First-principles data

FePd2Pt (space group P21/m) by DFT (r2SCAN) → heat of formation -0.21 eV atom⁻¹
PuNa₃Br₇ (space group No. 8) by r2SCAN+U → heat of formation -1.65 eV atom⁻¹
ScPuO3 (space group Pnma) by DFT (r2SCAN) → heat of formation -3.64 eV atom⁻¹
ScVCl6 (space group C2/c) by r2SCAN+U+rVV10 → heat of formation -1.95 eV atom⁻¹
Ni₄Zr₃Sc₂ (space group No. 14) by DFT (r2SCAN) → heat of formation -0.34 eV atom⁻¹
Ba5Mn5O14 (space group Ama2) by r2SCAN+U → heat of formation -2.56 eV atom⁻¹
Zn₃TiMg₂ (space group No. 123) by DFT (r2SCAN) → heat of formation -0.13 eV atom⁻¹
AlCu (space group No. 8) by DFT (r2SCAN) → heat of formation -0.14 eV atom⁻¹; vs experiment: AlCu (C2/m): formation enthalpy = -0.212 eV/atom (298 K)
Al₂ZnAu₂Ca (space group No. 164) by DFT (r2SCAN) → heat of formation -0.53 eV atom⁻¹
CsPb2HgBr8 (space group P-1) by r2SCAN+rVV10 → heat of formation -0.98 eV atom⁻¹
AlCr₅Ta₆ (space group No. 71) by DFT (r2SCAN) → heat of formation 0.04 eV atom⁻¹
HfAg₃CsS₄ (space group No. 215) by r2SCAN+rVV10 → heat of formation -0.86 eV atom⁻¹